Calculated properties

According to SCAN+rVV10, intermetallic ZrRuAl (No. 189) has a ΔH_f of -0.75 eV atom⁻¹.

At the PET-OMat-S (machine-learned potential) level, In4GaP3Bi2 (No. 44) shows a ΔH_f of -0.07 eV atom⁻¹.

According to HSE06, intermetallic AgSc4Zr (No. 123) (remark: doubtful: it includes the strain energy of another functional's geometry) has a ΔH_f of -0.05 eV atom⁻¹.

At the OFR2 level, NbS (P-6m2) shows a ΔH_f of -1.06 eV atom⁻¹.